GeInSbSe in #156; DFT (LDA) (remark: doubtful: it relaxed to a cell whose proportions differ from the given one's by over 8%); volume per atom: 27.6 Å³/atom
MgCdSi2As4 in I-4; DFT-PBEsol; calculated minimum direct energy gap: 1.101 eV
ordered In1.5Ga0.5STe2 in #1; hybrid DFT (HSE06) (remark: doubtful: it includes the strain energy of another functional's geometry); ΔE_mix vs. Cc Ga2STe2 and Cc In2STe2: 1.597 meV atom⁻¹
BiO4Sb in #8; DFT-PBEsol; bulk modulus K: 99 GPa
CuTiV2 in #216; SevenNet-0 (machine-learned potential); frequency of the lowest Γ-point optical mode (negative values denote imaginary frequencies): 142.6 cm^-1
cubic TeZn, applied [110]–[001] shear of +0.75%; DFT (r2SCAN); calculated band gap: 1.77 eV; vs measured: unstrained TeZn (F-43m): band gap 2.26 eV (bulk)
ordered Cd0.6Hg0.4Te in #160; Stillinger-Weber (force field); frequency of the lowest Γ-point optical mode (negative values denote imaginary frequencies): 24.79 cm^-1
BS3Sc4 in #65; optB88-vdW; volume per atom: 17.1 Å³/atom
LuAlWO6 in P312; mBEEF; volume per atom: 11.5 Å³/atom
Ga2In2NSb3 in #156, applied [11-20]–[0001] shear of +3.6%; PET-MAD-S 1.6 (machine-learned potential) (remark: without LO-TO splitting); ω_max(Γ): 521 cm^-1
AuAgCu2 in P4/mmm; DFT-PBEsol; frequency of the lowest Γ-point optical mode (negative values denote imaginary frequencies): 103.1 cm^-1
ordered Sc0.25Ga0.5Al0.25N in #115; MACE-MPA-0 (machine-learned potential); frequency of the lowest Γ-point optical mode (negative values denote imaginary frequencies): 123.1 cm^-1
MgNSc2 in #166; optB86b-vdW; calculated band gap: 0.00 eV
AlAs3N3Sb in #8; DFT (LDA); calculated band gap: 0.00 eV
Co2GaSc3 in #123; DFT-PBEsol; bulk modulus K: 107 GPa
AuKNa2Se2 in #58; DFT-PBEsol (remark: doubtful); hole effective mass mh* harmonically averaged over directions: 1.262 m_0
CaFr2H4 in #139; SOGGA; hole effective mass mh* harmonically averaged over directions: 0.744 m_0; modulus of rigidity (Hill average): 11.17 GPa; E_VRH: 27.46 GPa; second-order elastic constant C11: 38.11 GPa; second-order elastic constant C12: 8.64 GPa
Ru2Pt in Immm; HISS (remark: without LO-TO splitting); ω_max(Γ): 215 cm^-1
AsGa3InNP2 in #25, ε_biax = -1.5% in the (001) plane; DFT (r2SCAN); lattice parameter a: 3.772 Å; lattice parameter b: 7.478 Å; unit-cell edge length c: 5.441 Å; ρ: 5.138 g/cm3; avg. NN distance rNN: 2.182 Å; minimum first-shell coordination distance d_min of Ga: 1.969 Å
AlKSSe in #5; DFT (r2SCAN); calculated band gap: 3.51 eV
LuO3 in #63, ε_biax = +2% in the (001) plane; AM05; density of states within about 0.2 eV of the Fermi energy: 1.133 states/eV per atom
Bi2SnTe4 in #166; GFN1-xTB (tight binding); frequency of the lowest Γ-point optical mode (negative values denote imaginary frequencies): 29.74 cm^-1
Cs2SnCl3I in I4mm; PET-MAD-S 1.6 (machine-learned potential); ΔEf: -1.74 eV atom⁻¹
Cu2S2SiTe in #44, at 8 GPa; DFT-PBEsol; calculated minimum direct energy gap: 0.963 eV